m-hafnia, nearest-neighbor S$_{\mathrm{O}}$–La$_{\mathrm{Hf}}$ pair, charge 0, spin 1/2, on the O site with 3 Hf at a mean 2.08 Å, about C1 symmetry, nucleus: Hf with 7 O at 2.05 to 2.26 Å and 1 S at 2.74 Å, 2.74 Å from the atom with the most spin by HSE06 (remark: this charge is never the stable one) → N↑ − N↓ in the atom's Voronoi cell -0.006 electrons, integrated d spin density inside the atomic PAW sphere -0.006 electrons
4H-SiC (space group P63mc), C on Si's site next to vanadium (V, which isn't a vacancy) on Si's site, 4H polytype, charge 0, spin 1/2, on the quasi-cubic site of Si and the quasi-cubic site of Si, about C1 symmetry, nucleus: Si with 4 C at 1.86 to 1.89 Å, 3.13 Å from the atom with the most spin by HSE06 → N↑ − N↓ in the atom's Voronoi cell 0.006 electrons, s-projected spin magnetization within the atom's PAW sphere 0.002 electrons, p-projected spin magnetization within the atom's PAW sphere 0.003 electrons
diamond cubic silicon, nearest-neighbor Te$_{\mathrm{Si}}$–B$_{\mathrm{Si}}$ pair, charge 0, spin 1/2, about Cs symmetry, nucleus: Si with 3 Si at 2.34 Å and 1 Te at 2.64 Å, 4.21 Å from the atom with the most spin by r2SCAN on HSE06 geometries (remark: the cell is far too small for this state; sensitive to the k-mesh) → N↑ − N↓ in the atom's Voronoi cell 0.070 electrons
monoclinic zirconium dioxide (space group P2$_{1}$/c, no. 14), nearest-neighbor Ta$_{\mathrm{Zr}}$–Ca$_{\mathrm{Zr}}$ pair, charge -2, spin 1/2, about C1 symmetry, nucleus: Ta with 7 O at 1.97 to 2.25 Å, part of the defect and with the most spin by r2SCAN on HSE06 geometries → N↑ − N↓ in the atom's Voronoi cell 0.572 electrons
ordered Hf$_{0.5}$Zr$_{0.5}$O$_{2}$ (space group Pc, no. 7), La$_{\mathrm{Zr}}$, polar orthorhombic phase, Hf and Zr in alternate (001) planes, charge +1, spin 1, about C1 symmetry, nucleus: Hf with 7 O at 2.02 to 2.27 Å, 8.31 Å from the atom with the most spin by DD-PBE0 on HSE06 geometries (remark: a lower, rearranged state exists; the defect's images may have set the spin's place) → N↑ − N↓ in the atom's Voronoi cell 0.008 electrons